[harmonic transition-state theory on optB88-vdW//rev-vdW-DF2] SiC(CH3)(NCH3)2* → Me-amd* + Si* on the Ru(10-11) surface, Me-amd: N,N'-dimethylacetamidinate (remark: the same calculation in rev-vdW-DF2 missed its lab check on barriers): lg(k_fwd/s⁻¹) at 200 °C = 12.3, lg(k_fwd/s⁻¹) at 300 °C = 12.4, lg(k_fwd/s⁻¹) at 400 °C = 12.5, log10 kb (s⁻¹ per site, unit coverages) at 300 °C = -0.9
[harmonic transition-state theory on optB88-vdW//rev-vdW-DF2] CH3C(O)2CHC(CH3)O* + O* → CH3C(O)2CHC(CH2)O* + OH* step on the (111) surface of Mo (remark: the same calculation in rev-vdW-DF2 missed its lab check on barriers): log10 k_fwd (s⁻¹ per site, unit coverages) at 200 °C = 7.3, log10 k_fwd (s⁻¹ per site, unit coverages) at 300 °C = 8.3, log10 k_fwd (s⁻¹ per site, unit coverages) at 400 °C = 8.9, log10 kb (s⁻¹ per site, unit coverages) at 300 °C = 10.5
[harmonic transition-state theory on optB88-vdW//rev-vdW-DF2] splitting of the adsorbed acetylacetonate complex NiO(acac) into surface-bound Ni(acac) and O species on Ni(111), acac: acetylacetonate (remark: the same calculation in rev-vdW-DF2 missed its lab check on barriers): lg(k_fwd/s⁻¹) at 200 °C = 10.0, lg(k_fwd/s⁻¹) at 300 °C = 10.5, lg(k_fwd/s⁻¹) at 400 °C = 10.9, log10 kb (s⁻¹ per site, unit coverages) at 300 °C = 10.5
[harmonic transition-state theory on RPBE//rev-vdW-DF2] surface reaction O2(ad) → 2 O(ad) on Rh(111) with coadsorbed CO (6.0 nm⁻²), A = 1.01 nm²: lg(k_fwd/s⁻¹) at 200 °C = 11.8, lg(k_fwd/s⁻¹) at 300 °C = 12.0, lg(k_fwd/s⁻¹) at 400 °C = 12.2, log10 kb (s⁻¹ per site, unit coverages) at 300 °C = -6.4
[harmonic transition-state theory on r2SCAN+rVV10//rev-vdW-DF2] the reaction HI* + O* → OH* + I* on Si-terminated Mo3Si(110) (remark: the same calculation in rev-vdW-DF2 missed its lab check on barriers): log10 k_fwd (s⁻¹ per site, unit coverages) at 200 °C = 13.0, log10 k_fwd (s⁻¹ per site, unit coverages) at 300 °C = 13.1, log10 k_fwd (s⁻¹ per site, unit coverages) at 400 °C = 13.0, log10 kb (s⁻¹ per site, unit coverages) at 300 °C = 3.6
[harmonic transition-state theory on optB88-vdW//rev-vdW-DF2] the reaction CH3NH2* → CH3* + NH2* on Si-terminated C54-TiSi2(111) (remark: the same calculation in rev-vdW-DF2 missed its lab check on barriers): lg(k_fwd/s⁻¹) at 200 °C = -4.3, lg(k_fwd/s⁻¹) at 300 °C = -1.2, lg(k_fwd/s⁻¹) at 400 °C = 1.0, log10 kb (s⁻¹ per site, unit coverages) at 300 °C = -7.7, base-10 logarithm of the reactive sticking coefficient at 300 °C = -11.2
[harmonic transition-state theory on rev-vdW-DF2] the reaction H2* → 2 H* on Mo/Si-terminated tetragonal MoSi2(110) (remark: this method missed its lab check on barriers): lg(k_fwd/s⁻¹) at 200 °C = 10.7, lg(k_fwd/s⁻¹) at 300 °C = 11.1, lg(k_fwd/s⁻¹) at 400 °C = 11.4, log10 kb (s⁻¹ per site, unit coverages) at 300 °C = 11.3, base-10 logarithm of the reactive sticking coefficient at 300 °C = 0.0
[harmonic transition-state theory on rev-vdW-DF2] dissociation of adsorbed Ta(NH2)Cl5 to adsorbed TaCl5 and NH2 on N-terminated ε-TaN(10-11) (remark: this method missed its lab check on barriers; further bonds break past the saddle): lg(k_fwd/s⁻¹) at 200 °C = 8.2, lg(k_fwd/s⁻¹) at 300 °C = 9.2, lg(k_fwd/s⁻¹) at 400 °C = 9.9, log10 kb (s⁻¹ per site, unit coverages) at 300 °C = -12.7
[harmonic transition-state theory on rev-vdW-DF2] reaction Ir(EtCp)(cod)* → Ir(cod)* + (EtCp)* on Ir(111), cod: 1,5-cyclooctadiene (remark: this method missed its lab check on barriers; the saddle is mainly another motion than the bond's breaking): lg(k_fwd/s⁻¹) at 200 °C = 4.4, lg(k_fwd/s⁻¹) at 300 °C = 6.0, lg(k_fwd/s⁻¹) at 400 °C = 7.1, log10 kb (s⁻¹ per site, unit coverages) at 300 °C = -19.0, base-10 logarithm of the reactive sticking coefficient at 300 °C = -0.9
[harmonic transition-state theory on optB88-vdW//rev-vdW-DF2] the reaction CH3NCH* → CH3N* + CH* on N/Ti-terminated TiN(100) (remark: the same calculation in rev-vdW-DF2 missed its lab check on barriers): lg(k_fwd/s⁻¹) at 200 °C = -4.5, lg(k_fwd/s⁻¹) at 300 °C = -1.4, lg(k_fwd/s⁻¹) at 400 °C = 0.7, log10 kb (s⁻¹ per site, unit coverages) at 300 °C = 7.5
[harmonic transition-state theory on RPBE//rev-vdW-DF2] elementary step SiI3N(CH3)2* + * → N(CH3)2* + SiI3* on Si-terminated TaSi2(10-12) (remark: only an estimate, as no saddle converged; further bonds break past the saddle; the reactant is unbound in this method, so this means little): lg(k_fwd/s⁻¹) at 200 °C = 9.8, lg(k_fwd/s⁻¹) at 300 °C = 10.2, lg(k_fwd/s⁻¹) at 400 °C = 10.5
[harmonic transition-state theory on RPBE//rev-vdW-DF2] step in which adsorbed IrCl(CO)3 and adsorbed AlH3 react to give adsorbed Ir(CO)3 and adsorbed AlH3Cl on Al/Ir-terminated IrAl(110) (remark: a bond is so stretched that an adsorbate may be little more than its pieces; the path may rise further; the barrier may be far too high, as the path may not begin at the reactant's lowest pose; only an estimate, as no saddle converged): log10 k_fwd (s⁻¹ per site, unit coverages) at 200 °C = 2.2, log10 k_fwd (s⁻¹ per site, unit coverages) at 300 °C = 4.0, log10 k_fwd (s⁻¹ per site, unit coverages) at 400 °C = 5.2, log10 kb (s⁻¹ per site, unit coverages) at 300 °C = -7.8
[harmonic transition-state theory on r2SCAN+rVV10//rev-vdW-DF2] the reaction CHCHCH2O* + O* → CCHCH2O* + OH* on Co(0001) (remark: the same calculation in rev-vdW-DF2 missed its lab check on barriers): log10 k_fwd (s⁻¹ per site, unit coverages) at 200 °C = 4.4, log10 k_fwd (s⁻¹ per site, unit coverages) at 300 °C = 6.0, log10 k_fwd (s⁻¹ per site, unit coverages) at 400 °C = 7.1, log10 kb (s⁻¹ per site, unit coverages) at 300 °C = 3.6
[harmonic transition-state theory on rev-vdW-DF2] reaction TiCpCl3* + H* → TiCpCl2* + HCl* on Al-terminated Al3Ti(110) (remark: this method missed its lab check on barriers; only an estimate, as no saddle converged): log10 k_fwd (s⁻¹ per site, unit coverages) at 200 °C = 4.2, log10 k_fwd (s⁻¹ per site, unit coverages) at 300 °C = 5.7, log10 k_fwd (s⁻¹ per site, unit coverages) at 400 °C = 6.7, log10 kb (s⁻¹ per site, unit coverages) at 300 °C = 8.9
[harmonic transition-state theory on RPBE//rev-vdW-DF2] elementary step cyclo[C(CH2CH3)(SiH2)CHCHCHCH]* → cyclo[C(CH2CH3)(SiH)CHCHCHCH]* + H* over Si-terminated IrSi(011) (lattice parameters b < a < c) (remark: the saddle has no imaginary mode on a rigid slab): lg(k_fwd/s⁻¹) at 200 °C = 12.6, lg(k_fwd/s⁻¹) at 300 °C = 12.6, lg(k_fwd/s⁻¹) at 400 °C = 12.7, log10 kb (s⁻¹ per site, unit coverages) at 300 °C = 11.7
[harmonic transition-state theory on r2SCAN+rVV10//rev-vdW-DF2] formation of MoF3* and N* from MoNF3* on the Mo/N-terminated β-Mo2N(001) slab (remark: the same calculation in rev-vdW-DF2 missed its lab check on barriers): lg(k_fwd/s⁻¹) at 200 °C = -8.2, lg(k_fwd/s⁻¹) at 300 °C = -4.4, lg(k_fwd/s⁻¹) at 400 °C = -1.6, log10 kb (s⁻¹ per site, unit coverages) at 300 °C = 0.4
[harmonic transition-state theory on rev-vdW-DF2] CH3C(CH2)NC(CH2)N* dissociation into CH3CCH2* and CH2C(N)N* on the Ni/Si-terminated NiSi(111) surface (remark: this method missed its lab check on barriers): lg(k_fwd/s⁻¹) at 200 °C = 0.3, lg(k_fwd/s⁻¹) at 300 °C = 2.7, lg(k_fwd/s⁻¹) at 400 °C = 4.4, log10 kb (s⁻¹ per site, unit coverages) at 300 °C = -4.7